Computed values

crystal  symmetry  case  functional  remark  result
silicon  -  Au_Si center, charge state 0, total spin 1/2, approximate point group C1  HSE06  not the lowest state that a search found; the ground state is unsure  sum of Au atomic spin populations 0.17 electrons; sum of Si atomic spin populations 0.83 electrons
α-quartz SiO2  P3221  Au on Si's site, charge 0, spin 1/2, about C1 symmetry  HSE06  -  sum of Au atomic spin populations 0.28 electrons; sum of O atomic spin populations 0.73 electrons; sum of Si atomic spin populations -0.01 electrons